{"formula": "non-crystalline In–Ga–Zn oxide with [In]:[Ga]:[Zn] = 1:3:2", "case": "In atom (bonded to 5 O; 3.77 Å from the defect) at an O vacancy holding one H (charge -1; as H on metal; the missing O was bonded to 3 Ga; nearest metals Ga at 1.4 Å, In at 2.1 Å, Zn at 2.4 Å, Ga at 3.3 Å and Ga at 3.4 Å)", "xc": "HSE06 on r2SCAN geometries", "remark": "such values missed their lab check, which had only other elements; a learned potential made the glass; metals trap two of the electrons, and in HSE06 such forms are almost never as stable as charge +1", "indium-115 quadrupolar coupling C_Q [MHz]": -319}
{"formula": "NiAl", "sg": "Pm-3m", "case": "free-standing 0.81 nm thick (110) film, 4 atomic layers, 300 K, current along [001], by projection on atomic spheres", "xc": "r2SCAN", "ballistic conductance projected onto layer 1 from the top (Al + Ni), normalized to the total [%]": 26.1, "ballistic conductance projected onto layer 2 from the top (Al + Ni), normalized to the total [%]": 23.9}